Calculated properties

Calculations on CaZn2BiSb in P3m1 with r2SCAN+rVV10 yield an average QTAIM atomic volume of Ca of 15.2 Å^3, an average QTAIM atomic volume of Zn of 18.0 Å^3, an average QTAIM atomic volume of Bi of 40.0 Å^3 and an average QTAIM atomic volume of Sb of 38.7 Å^3.
Calculations on La6Au2O in P21/c with r2SCAN meta-GGA yield an interstitial electron count per f.u. of 0.16.
With r2SCAN meta-GGA, we obtain for Rh4ZnAl5 in P4/mmm an average QTAIM atomic volume of Rh of 22.1 Å^3, an average QTAIM atomic volume of Zn of 17.3 Å^3 and an average QTAIM atomic volume of Al of 5.9 Å^3.
Calculations on Sc3Au4Zn in P4/mmm with r2SCAN meta-GGA yield a mean Bader charge on scandium atoms of 1.67 e, a mean Bader charge on gold atoms of -1.36 e and a mean Bader charge on zinc atoms of 0.45 e.
With r2SCAN meta-GGA, we obtain for ScHf2Co in Cmcm a bulk resistivity times mean free path along the axis where the product is largest of 24.0 ×10⁻¹⁶ Ω m² and a spin polarisation of the current of 17 %.
Calculations on the 99Ru Mössbauer spectrum of La2RuZn3 in R-3m with r2SCAN meta-GGA yield a Ru isomer shift relative to Ru metal of -0.31 mm/s, a signed quadrupole coupling constant (QCC) of Ru of 0.02 mm/s, a principal EFG component Vzz at the Ru site of 0.27 ×10²¹ V/m² and an electric field gradient asymmetry η at the ruthenium nucleus of 0.00.
With r2SCAN+rVV10, we obtain for Sr8P5Te in I-4 a K0 of 43 GPa.
With r2SCAN meta-GGA, we obtain for the 193Ir Mössbauer spectrum of Li3IrH6 in Pnma an Ir isomer shift relative to Ir metal of 0.35 mm/s.
With r2SCAN meta-GGA, we obtain for chopinite trimagnesium phosphate in P21/c a principal EFG component Vzz at the P site of 2.59 ×10²¹ V/m² and an electric field gradient asymmetry η at the phosphorus nucleus of 0.11.
Calculations on Sc4NiIn3 in P4/mmm with r2SCAN meta-GGA (remark: metallic, and in good metals electrons carry most of the heat) yield a ratio of bulk modulus to shear modulus of 1.87, a longitudinal wave velocity of 4.82 km s⁻¹, a vt of 2.69 km s⁻¹, a Debye velocity of 3.00 km s⁻¹, a Debye temp. of 325 K and a minimum lattice thermal conductivity of 0.75 W m-1 K-1.
With r2SCAN meta-GGA, we obtain for BaSc2O4 in Fd-3m a ratio of bulk modulus to shear modulus of 3.98, a longitudinal wave velocity of 6.15 km s⁻¹, a vt of 2.67 km s⁻¹, a Debye velocity of 3.01 km s⁻¹, a Debye temp. of 364 K and a minimum lattice thermal conductivity of 1.0 W m-1 K-1.
Calculations on LaAu3Ga7 in R-3c with r2SCAN meta-GGA yield an E_f of -0.4 eV/atom.
Calculations on the 189Os Mössbauer spectrum of RbKOsCl6 in P312 with r2SCAN+rVV10 yield a δ(Os) relative to the ¹⁸⁹Ir source of 1.03 mm/s.
Calculations on δ-rubidium lead triiodide with r2SCAN+rVV10 yield a K0 of 17 GPa.
With r2SCAN+rVV10, we obtain for Ca4SbAsN in Cmcm a density of states at the Fermi level with spin-orbit coupling of 0.43 per eV per atom.
With r2SCAN meta-GGA, we obtain for Ti2Ta3W2 in C2/m an average QTAIM atomic volume of Ti of 11.0 Å^3, an average QTAIM atomic volume of Ta of 18.9 Å^3 and an average QTAIM atomic volume of W of 20.2 Å^3.
Calculations on MgScSe2 in P-3m1 with r2SCAN meta-GGA yield an ε1 at 633 nm of 1.2 and an ε2 at 633 nm of 1.6.
With r2SCAN meta-GGA, we obtain for Ba3PtAu in C2/m a calculated E_gap of 0.0 eV.
Calculations on Cd3CoCl8 in R-3m with r2SCAN+U+rVV10 yield a Co–Cl nearest-neighbor distance of 2.48 Å and a Cd–Cl nearest-neighbor distance of 2.61 Å.
With r2SCAN+rVV10, we obtain for RbLi2Br3 in Immm a principal EFG component Vzz at the Rb site of 0.86 ×10²¹ V/m², an electric field gradient asymmetry η at the rubidium nucleus of 0.09, a Rb quadrupolar coupling constant CQ (absolute value) of 2.78 MHz, a highest nuclear quadrupole resonance frequency of rubidium of 1.39 MHz, a principal EFG component Vzz at the Li site of 0.028 ×10²¹ V/m² and an electric field gradient asymmetry η at the lithium nucleus of 0.52.
Calculations on Cu2MgO4 in Imma with r2SCAN meta-GGA yield an E_f of -1.2 eV/atom.
Calculations on RbCrSnSe4 in Pm with r2SCAN+rVV10 yield a shear elastic modulus of 18.6 GPa, a Young's modulus of elasticity of 46.9 GPa, a Poisson's ratio (μ) of 0.26, a crystal density of 4.70 g/cm^3, a K of 30.2 GPa and a universal anisotropy of 2.3.
With r2SCAN meta-GGA, we obtain for BaRu2Si2 in Fddd a Fermi-level DOS projected onto Ba 5d orbitals (per eV per Ba atom) of 0.16, a Fermi-level DOS projected onto Ru 4d orbitals (per eV per Ru atom) of 0.31 and a Fermi-level DOS projected onto Si 3p orbitals (per eV per Si atom) of 0.15.
With r2SCAN meta-GGA, we obtain for HfIrGa2 in Cmcm a second-order elastic constant C44 of 71.0 GPa, a second-order elastic constant C55 of 106 GPa and a second-order elastic constant C66 of 47.7 GPa.